DFT results

[r²SCAN+rVV10] Pt/H/Si(100)-(2×1) (single Pt adatom, one H per dimer atom) (remark: this method missed its lab check on barriers; the adatom is metastable, as it's lower once it enters or rearranges the surface; it may sink or react before it hops): hopping diffusion barrier in the easiest direction = 0.350 eV, hopping diffusion barrier in the second easiest direction = 0.821 eV
[transition-state theory with Eckart tunneling on r²SCAN-D4//ωB97X-D3(BJ)] gas-phase protolysis Pt(MeCp)(CH3)2I + HI → Pt(MeCp)(CH3)I2 + CH4 (remark: the same calculation in ωB97M-V missed its lab check on rates): log10 of the rate constant in cm³ molecule⁻¹ s⁻¹ (100 °C, high-pressure limit) = -26.4, log10 of the rate constant in cm³ molecule⁻¹ s⁻¹ (200 °C, high-pressure limit) = -23.8, log10 of the rate constant in cm³ molecule⁻¹ s⁻¹ (300 °C, high-pressure limit) = -22.1, log10 of the rate constant in cm³ molecule⁻¹ s⁻¹ (400 °C, high-pressure limit) = -20.9
[HSE06 ΔSCF on r²SCAN+rVV10 geometries] fluorinated ZnO(10-10) (wurtzite) with F at 11.9 per nm², O atom (bonded to H and C, and to Zn of the surface; donating an H bond to F) of intact adsorbed iPrOH, coverage 0.75 × 10¹⁴ cm⁻² (remark: not checked against measurements; the surface is metastable, as it has a lower form; a bond of the surface opens): core-level O 1s binding-energy shift (relative to O bonded to H and C in gaseous iPrOH) = 1.35 eV
[HSE06 on r²SCAN+rVV10 geometries] MoS2 (2H polytype, P63/mmc) containing 7.7×10²⁰ I atoms per cm³ on 2.08% of its S lattice sites, neutral dopants periodically arranged in the layered bulk, cell fixed to the undoped r2SCAN+rVV10 one, spin-orbit interaction omitted (remark: not checked against measurements; its carriers are neither clearly free nor bound): theoretical change in the band gap on doping (between the host-like band edges) = -0.091 eV
[rev-vdW-DF2] atomic H on B-precovered Ru(10-15) (11.8 B/nm²), 1.35 nm² of surface per periodic cell: net Bader charge on the adsorbate = -0.23 e, work function change on adsorption = 0.00 eV, highest harmonic wavenumber of the adsorbate = 1132 cm-1
[LAK on r²SCAN geometries] GaP (F-43m) with Cd on 3.12% of the Ga sites (7.7×10²⁰ cm⁻³), periodic array of neutral dopants, at the undoped r2SCAN lattice, no spin-orbit coupling (remark: the same calculation in HSE06 missed its lab check): optical effective mass of the holes = 0.510 m_e, unscreened plasma energy = 1.44 eV
[r²SCAN+rVV10] single N adatom on clean NiSi(010) (Pnma setting with b as the shortest axis) (remark: this method missed its lab check on barriers; a lower route may have been missed; probably depends on the cell's size; the thin slab distorts; the surface is metastable, as it has a lower form): hopping diffusion barrier in the second easiest direction = 2.325 eV
[r²SCAN+rVV10] amorphous InGaZnO4 with a surface OH density of 6.9 nm⁻², band of the antisymmetric C-H stretch of CH3 bonded to C (4 modes per cell) at the reacting site before the step O-H* + O-SiH2(NEt2)* → (O)2SiH2* + HNEt2 (earlier: SiH2(NEt2)2 binds at O-H and loses NEt2 as HNEt2), cell covering 1.2 square nanometres (remark: not checked against measurements; one small patch, and a learned potential made the glass): infrared intensity (per cell, field normal to the surface) = 40 km/mol